DFT results

Within HSE06 hybrid DFT, Mg on Si's site next to vanadium (V, which isn't a vacancy) on Si's site in 4H-SiC (P63mc) (4H polytype, charge -2, spin 1/2, on the quasi-cubic site of Si and the quasi-cubic site of Si, about C1 symmetry, nucleus: Mg with 4 C at 2.08 to 2.11 Å, part of the defect, 3.04 Å from the atom with the most spin) (remark: the isotropic part lacks core polarization) is found to have a principal value of A(²⁵Mg) with the lowest magnitude of 0.55 MHz, a ²⁵Mg principal hyperfine coupling constant of intermediate magnitude of 0.90 MHz and a largest-magnitude principal value of the ²⁵Mg hyperfine tensor of 1.51 MHz.
interstitial-type O defect near the boundary of non-crystalline HfO2 on non-crystalline In2O3 (2.3 Å into the amorphous In2O3 from interface 2, bonded to 1 In + 1 O at charge +2, bonded to 3 In at charge -2) was studied in HSE06 hybrid DFT (remark: one site in one model; a metastable level; the glass itself may hold the carrier; the defect moves or rebonds away from this site; not converged with the cell's size; its depth differs with its charge; this method missed its lab check; includes rebonding), where its vertical charge transition level above the VBM of amorphous In2O3 (charge -1 → -2) equals 3.42 eV, its reorganisation energy released in charge state -2 after vertical charge transition from -1 equals 1.70 eV, its vertical charge transition level above the VBM of amorphous In2O3 (charge -2 → -1) equals 0.42 eV, its reorganisation energy released in charge state -1 after vertical charge transition from -2 equals 1.30 eV and its mass-weighted distortion ΔQ (-1/-2) equals 7.2 amu^½ Å.
Within r2SCAN meta-GGA, interstitial B at the coincidence interface of Si-terminated NiSi2(111) with O-terminated α-quartz SiO2(0001) (most stable interstitial site, one solute atom per 0.88 nm², matched at 7:4 surface cells, rotated by 19.1°, SiO2 strained by 2.4% and 2.4%) (remark: not checked against measurements; an idealized interface, with no sites tried inside the SiO2; the partner has distorted; may depend strongly on the coverage) is found to have an energy change on segregation from an interstitial site in bulk NiSi2 (negative if energetically favourable) of -3.02 eV.
SiClF3(ads) → SiF3(ads) + Cl(ads) on NiSi(010) (Ni/Si termination, b < a < c) was studied in harmonic transition-state theory on r2SCAN+rVV10//rev-vdW-DF2 (remark: the same calculation in rev-vdW-DF2 missed its lab check on barriers), where its base-10 logarithm of the forward reaction rate constant in s⁻¹ at 200 °C equals 7.6, its base-10 logarithm of the forward reaction rate constant in s⁻¹ at 300 °C equals 8.4, its base-10 logarithm of the forward reaction rate constant in s⁻¹ at 400 °C equals 8.9, its base-10 logarithm of the per-site reverse rate constant in s⁻¹ at 300 °C and unit coverages equals -1.5 and its log10 of the reactive sticking coefficient at 300 °C equals -4.8.
Within HSE06 hybrid DFT, the Te_As-V_As associate in zinc-blende GaAs (F-43m) (net spin 1 μB at charge +1 and 0 μB at charge 0) (remark: one charge is never the lowest (negative U); such energies were too low in their lab check) is found to have a vertical PL energy, conduction band electron captured by the defect at q = +1 of 0.50 eV and a vertical photoionization energy for hole emission from charge state +1 of 0.85 eV.
Within RPBE, a normal Al-O bond at the orthorhombic HfO2(100)/amorphous Al2O3 interface (1.1 Å into the amorphous Al2O3 from interface 1, total charge 0, reaction: Al-O + H2 → Al-H + H-O) (remark: one path at one site in one model; may include a change elsewhere in the stack; not checked against measurements) is found to have an activation energy of the forward reaction of 0.54 eV, an activation energy for the reverse reaction, E_a,r of 0.41 eV and a reaction energy, ΔE of 0.12 eV.
Within r2SCAN meta-GGA, the Ti-Al compound TiAl3 (I4/mmm) (D022 structure, in shear on (010) along [100], other stresses relaxed) is found to have a frequency of the softest non-translational phonon mode in a small supercell under 21% shear strain (negative values denote imaginary modes) of 2.30 THz.
A Ga atom (bonded to 4 O at 1.83 to 1.87 Å) in amorphous In-Ga oxide (In:Ga = 1:2) (defect-free, quenched sample 4) was studied in r2SCAN with semicore states (remark: such values missed their lab check; a learned potential made the glass; the sign means little, as η is near 1), where its ⁷¹Ga NMR quadrupolar coupling parameter C_Q equals 12.8 MHz.
H interstitial near the interface of SiO2 on both c-plane faces of 4H-SiC (model no. 3) (2.0 Å into the amorphous SiO2 from interface 2, the C face, (000-1), of 4H-SiC against SiO2, bonded to 1 C at charge +1, bonded to 1 C at charge -1, Fermi level at the VBM of 4H-SiC, against H2 molecules) was studied in HISS (remark: one site in one model; includes a wider rearrangement of the stack; its depth differs with its charge; not checked against measurements), where its ΔE_f, charge state -1 equals 1.70 eV.
the aqueous oxidation of the Si-Sb bond of SiH2(OH)-SbH2 (a cluster model of antimony-doped silicon) by peracetic acid with HF (3 further explicit waters, etchant at 1 mol/L, its parts already together, one-step oxidation) was studied in ωB97M-V/C-PCM//B3LYP-D4 (remark: this method missed its lab check; the change with temperature is unreliable), where its log10 of the Eyring rate constant per bond (s⁻¹) at 80 °C and 1 M preassociated etchant equals -0.8.
Within LAK on r2SCAN geometries, a Ga atom (bonded to 4 O; to 5 O without the defect; 1.69 Å from the defect) at an O vacancy with one H 4.0 Å away (charge +1; as H on metal; the missing O was bonded to 3 Ga; the metals nearest to the vacant site are Ga at 1.7 Å, Ga at 2.1 Å, Ga at 2.4 Å, Ga at 3.0 Å and Ga at 3.4 Å) in amorphous Ga-Zn oxide (Ga:Zn = 5:1) (remark: such values missed their lab check; a learned potential made the glass; includes a lasting rearrangement of the glass) is found to have a ⁷¹Ga NMR quadrupolar coupling parameter C_Q of 17.2 MHz.
The B_Mg-Li_Mg associate in B1 MgO (in its lowest form at each charge) was studied in DD-r2SCAN (remark: not checked against measurements), where its E(1+/0) - E_VBM equals 1.34 eV, its pressure dependence of the (+1/0) level above E_V, d(E_T − E_V)/dP equals -9 meV/GPa and its pressure derivative of the (+1/0) level depth below the conduction-band minimum equals 74 meV/GPa.
the Ti(CH3)Cl3 + SiH2Cl2 → TiH(CH3)Cl2 + SiHCl3 ligand-exchange transition state in the gas phase (singlet path) was studied in ωB97X-D3(BJ), where its length of the forming Si–Cl bond equals 2.10 Å and its BO_Mayer(Si–Cl) of the forming bond equals 0.97.
Within HSE06 at r2SCAN's lattice, B on Si's site next to O on N's site in Si2N2O (Cmc21) (charge 0, C1 symmetry, local vibrational mode: the highest of 2, mainly a stretch of O-B) (remark: its lab check passed, but had no case like this; may lie within the host's longitudinal optical band) is found to have an ω_harm of 1259 cm^-1.
Within HSE06 hybrid DFT, an Au_Zn center in zincite (ZnO) (in its lowest form at each charge) (remark: not checked against measurements) is found to have an Ω_rel at q = 0 of 7.2 Å^3, a biaxial strain coefficient of the formation energy, (001) plane, tensile strain positive, charge state q = 0 of -126 meV/%, a strain derivative of the defect formation energy for uniaxial stress along [100] (tensile strain positive), charge state 0, minimum over defect orientations of -70 meV/% and a strain derivative of the defect formation energy for uniaxial stress along [100] (tensile strain positive), charge state 0, maximum over defect orientations of -18 meV/%.
Within LAK on r2SCAN geometries, an O atom (bonded to 1 Ga and 3 Zn; 3.66 Å from the defect) at interstitial H (charge -1; as H on metal; nearest metals In at 1.8 Å, Zn at 1.9 Å, Zn at 2.5 Å, Zn at 3.0 Å and Zn at 3.0 Å) in amorphous In-Ga-Zn oxide (In:Ga:Zn = 1:3:6) (remark: such values missed their lab check; a learned potential made the glass; usually not the lowest form at this charge; the sign means little, as η is near 1) is found to have a ¹⁷O quadrupolar coupling constant C_Q of -2.67 MHz.